Q: What does r²SCAN give for Ca3SeSiC2 [Cmmm] (remark: doubtful: the cell and its end members may not have kept one structure)?
A: The energy of mixing from Ca3SeC3 and Ca3SeSi3 in the Cmmm structure is 316.6 meV/atom.